Relaxed structures from a DFT study of the reaction H2O* → OH* + H* on Rh(111) precovered with 3.0 CH2CHCH2 per nm²

They can include metastable forms and reference structures, such as a clean host or a free molecule. Learned potentials proposed many of the starting structures, and made any amorphous part.

A slab (C9H15Rh64), relaxed in rev-vdW-DF2 with the first 32 atoms held:
88
Lattice="10.7803 0 0 -5.3901 9.336 0 0 0 22.5" pbc="T T F"
Rh 0 1.556 6
Rh 2.695 1.556 6
Rh 5.39 1.556 6
Rh 8.085 1.556 6
Rh -1.347 3.89 6
Rh 1.347 3.89 6
Rh 4.043 3.89 6
Rh 6.738 3.89 6
Rh -2.695 6.224 6
Rh 0 6.224 6
Rh 2.695 6.224 6
Rh 5.39 6.224 6
Rh -4.043 8.558 6
Rh -1.348 8.558 6
Rh 1.348 8.558 6
Rh 4.043 8.558 6
Rh 1.347 0.778 8.2
Rh 4.043 0.778 8.2
Rh 6.738 0.778 8.2
Rh 9.433 0.778 8.2
Rh 0 3.112 8.2
Rh 2.695 3.112 8.2
Rh 5.39 3.112 8.2
Rh 8.085 3.112 8.2
Rh -1.347 5.446 8.2
Rh 1.347 5.446 8.2
Rh 4.043 5.446 8.2
Rh 6.738 5.446 8.2
Rh -2.695 7.78 8.2
Rh 0 7.78 8.2
Rh 2.695 7.78 8.2
Rh 5.39 7.78 8.2
Rh 2.683 4.674 10.346
Rh 8.077 0.003 10.39
Rh 10.772 0.012 10.368
Rh 1.318 2.334 10.386
Rh 4.043 2.334 10.358
Rh 6.75 2.337 10.381
Rh 9.427 2.337 10.387
Rh -2.696 4.677 10.358
Rh -0.01 4.69 10.381
Rh 5.39 4.68 10.364
Rh -1.352 6.994 10.397
Rh 1.338 7.015 10.386
Rh 4.052 7.013 10.386
Rh 6.732 6.997 10.386
Rh -2.692 9.326 10.354
Rh 0.008 9.326 10.366
Rh 2.701 1.56 12.518
Rh 5.368 1.566 12.522
Rh -1.355 3.924 12.503
Rh 1.355 3.89 12.508
Rh 4.015 3.877 12.504
Rh 6.711 3.881 12.504
Rh 2.709 6.21 12.501
Rh -4.041 8.584 12.504
Rh -1.383 8.583 12.51
Rh 4.043 8.555 12.506
Rh 8.066 1.599 12.636
Rh -2.721 6.235 12.625
Rh 1.341 8.566 12.615
Rh 0.008 1.56 12.711
Rh 0.022 6.223 12.728
Rh 5.358 6.221 12.718
C 9.778 1.16 14.716
C 8.496 1.849 14.688
C 6.272 5.628 14.686
C -3.166 6.195 14.691
C 0.11 7.22 14.736
C 1.143 8.249 14.692
C 0.266 1.795 14.818
H 6.191 4.538 14.827
C 0.371 5.824 14.808
C 5.08 6.395 14.825
H 9.737 0.077 14.897
H 8.551 2.916 14.954
H 1.399 5.495 15.003
H -0.905 7.564 14.963
H 0.3 2.856 15.088
H -2.408 5.548 15.149
H -3.12 7.23 15.062
H 2.13 7.93 15.06
H 0.821 9.209 15.113
H 1.123 1.211 15.166
H 7.676 1.34 15.206
H -0.395 5.157 15.21
H 4.167 5.892 15.156
H 5.178 7.435 15.154
